Calculated properties

Crystal & Space group & Case & Functional & Remark & Mean electron mass [electron masses] \\
\hline
Rb$_6$H$_4$ClF & C2/m, no. 12 & in the K$_6$H$_4$ClF lattice & hybrid DFT (HSE06) & - & 0.54 \\
Ca2NbN3 & C2/c & on the lattice of Sr2NbN3 & DFT (r2SCAN) & - & 1.12 \\
C10H12N4O5Te & P1 & - & TASK & doubtful & 4.49 \\
Y3ScO6 & R-3 & - & TASK & - & 1.69 \\
Al6Se5S & P3m1 & at 1.5 GPa & PBEsol+D3(BJ) & - & 0.42 \\
ordered BaAl$_{0.5}$Ga$_{0.5}$SnH & P3m1, no. 156 & +2.25% strain along [0001], no Poisson relaxation & GLLB-SC & - & 0.06 \\
PtSn$_2$S$_6$ & C2/m, no. 12 & - & r²SCAN+D3(BJ) & - & 0.46 \\
PdKCsSe$_2$ & Imm2, no. 44 & - & DFT (LDA) & - & 0.65 \\
C$_5$H$_5$NO$_3$S & P2$_1$/c, no. 14 & - & HSE06+D3 & - & 2.16 \\
CaSr$_2$Se$_3$ & Cmcm, no. 63 & shear strain of +3.38% between the [001] and [010] directions & hybrid DFT (HSE06) & doubtful & 0.53 \\
MgHgZn2TeSe3 & Cm & +3% biaxial strain in the (001) plane & hybrid DFT (HSE06) & - & 0.13 \\
Zn$_2$BeSe$_2$Te & P3m1, no. 156 & - & hybrid DFT (HSE06) & - & 0.16 \\
H$_3$PS$_4$ & Cm, no. 8 & - & GLLB-SC & - & 1.50 \\
Sn$_3$HfS$_7$Se & R3m, no. 160 & under biaxial strain of -2.4% in the (0001) plane & DFT (r2SCAN) & - & 0.39 \\
VAg$_2$PO$_6$ & C2/m, no. 12 & (100) biaxial strain, ε$_∥$ = +2%, ε$_⊥$ = 0 & DFT (PBEsol) & doubtful & 4.07 \\
C$_7$H$_3$F$_2$N & P2$_1$/m, no. 11 & pressurized to 3 GPa & r²SCAN+D3(BJ) & doubtful & 2.02 \\
In4SiS4 & Cc & +2% uniaxial strain along [010] & DFT (r2SCAN) & - & 0.24 \\
TaBiPb$_2$O$_6$ & C2/m, no. 12 & - & rev-vdW-DF2 & - & 0.45 \\
W3S2Se4 & P3m1 & +1.5% uniaxial strain along [11-20], other dimensions held & rev-vdW-DF2 & - & 0.43 \\
C$_{26}$H$_{10}$F$_4$S$_4$ & P2$_1$/c, no. 14 & pressurized to 2 GPa & GAM & - & 4.37 \\
Ta2Ni2AlIn & P-4m2 & - & HISS & doubtful & 0.15 \\
carbon oxysulfide & R3m, no. 160 & - & DFT (LDA) & - & 1.26 \\
TaTl$_2$RbSe$_4$ & I$\bar{4}$2m, no. 121 & - & rVV10 & - & 1.03 \\
Lu5N3O3 & Pmm2 & - & DFT (PBEsol) & - & 0.42 \\